{"compound": "Ni5InTe", "space_group": "P4/mmm", "system": "I substituting for Te, 1 in 4", "method": "PBEsol", "substitution energy [eV]": 1.2}